Calculated properties

According to r2SCAN+rVV10, Hf(MeCp)2Me(OMe) adsorbed on Si0.5Ge0.5(100)-(2×1), with one H on each dimer atom (coverage 0.41 per nm², intact) (remark: not checked against measurements; one random arrangement of the alloy) has an adsorption energy (negative if bound) of -0.64 eV.
According to r2SCAN+rVV10//rev-vdW-DF2, AlHI2 adsorbate on Al-terminated γ-TiAl (110) (remark: the same calculation in rev-vdW-DF2 missed its lab check on binding energies; the slab's lower magnetic state isn't used) has a harmonic free energy of adsorption at 10 Pa (200 °C) of -1.11 eV, a harmonic free energy of adsorption at 10 Pa (300 °C) of -0.84 eV and a harmonic free energy of adsorption at 10 Pa (400 °C) of -0.57 eV.